PBE predicts that Tl2BaTe2O8 in #166 has an effective mass of electrons of 0.46 m₀.
PBEsol predicts that NaSn2Sb2 in R-3m has an ω_log of 6.1 meV, a clean-limit London penetration depth of 84 nm, an intrinsic coherence length ξ0 of 159 nm, a relative spread of the superconducting gap Δk across the Fermi surface of 33 % and a twice the first moment of the Eliashberg function α²F(ω) of 68 meV².
PBE gives Tl6SbI3 in #225 a V/N of 58.4 Å³/atom.
r2SCAN+D4 gives WMoSe2S2 in #187 a hole effective mass in the lightest direction of 0.68 m₀, a mh* along the heaviest direction of 1.30 m₀, a vertical energy spacing from the valence band edge to the next band below of 1.07 eV and a mean valence-band hole mass parallel to the layers of 0.68 m₀.
HSE06 predicts that SrLuInTe3 in #12 has a V/N of 34.3 Å³/atom.
r2SCAN+rVV10 gives CaY2Te3 in #164 a net magnetic moment μ of 0.00 Bohr magnetons per atom.
r2SCAN gives BaRh2P2 in #139 a density of 6.78 g cm⁻³, a formation energy ΔEcp relative to the most competing phases of -95 meV/atom, an atomisation energy per atom of 5.04 eV/atom and a N(EF) of 0.65 per eV per atom.
r2SCAN, for the best-conducting or the mean polarisation predicts that YNbCo2Ge2Si2 in Immm (wavelength: 633, thickness: 10) has a lowest plasmon resonance energy (max-conductivity or avg. polarization) of 18.73 eV.
r2SCAN+D4 with independent particles and r2SCAN+D4's gap predicts that Ge4Te3I2 in P-3m1 has a high-frequency dielectric constant ε∞ in the independent-particle approximation of 30.50 and a spread of the absorption onset energy E_onset between polarisations of 0.61 eV.
r2SCAN predicts that RbHfF5 in #19 has a static dielectric constant of 7.3.
HSE06 with spin-orbit coupling gives K3P11 in #155 a difference between the direct and fundamental band gaps (HSE06+SOC) of 0.09 eV and a HSE06 band gap reduction due to spin-orbit coupling of 0.00 eV.
r2SCAN gives HfH in R3m an RMS Fermi velocity vF,rms of 4.10 10⁵ m/s and a plasma frequency anisotropy ωp,mid/ωp,min of 3.2.
r2SCAN+rVV10 predicts that RhSi3SbAs2 in #8 has a calculated Eg of 0.83 eV.
PBEsol gives Sr2LaNi in #63 an ω_log of 7.9 meV, a clean-limit London penetration depth of 91 nm, an intrinsic coherence length ξ0 of 1583 nm and a twice the first moment of the Eliashberg function α²F(ω) of 38 meV².
r2SCAN predicts that Si3(BO3)4 in I-43d has an enthalpy of formation of -2.74 eV/atom.
r2SCAN+rVV10 with independent particles and HSE06's gap, where absorption reaches 1 per μm gives Rb7NaZn2O6 in #2 (remark: by direct transitions alone, 0.06 eV above the indirect gap) a photon energy at which the absorption coefficient reaches 1 μm⁻¹ of 3.24 eV.